{"compound": "monoclinic Sc3AsTe", "space_group": "P21/m", "method": "r2SCAN", "net magnetic moment [μB/atom]": 0.00}
{"compound": "tetragonal CeAuBi2", "space_group": "P4/nmm", "method": "r2SCAN+rVV10", "net magnetic moment [μB/atom]": 0.00}